{"compound": "W₃Ni", "space_group": "P-1, No. 2", "method": "r2SCAN", "D_calc [g/cm3]": 17.44, "energy relative to competing phases [meV atom⁻¹]": 43, "energy of cohesion [eV/atom]": 7.12}
{"compound": "Ta₁₉Ir₁₈Cu₃", "space_group": "P4/mmm, No. 123", "method": "r2SCAN", "bulk modulus [GPa]": 279}